Computed values

According to r2SCAN, Na4Sc3PuS8 in R-3m, #166 has a dNN(Sc–S) of 2.61 Å, a dNN(Pu–S) of 2.74 Å and a dNN(Na–S) of 2.80 Å. According to r2SCAN, NaGaCr4S8 in F-43m, #216 has a dNN(Ga–S) of 2.34 Å, a dNN(Cr–S) of 2.35 Å and a dNN(Na–S) of 2.50 Å.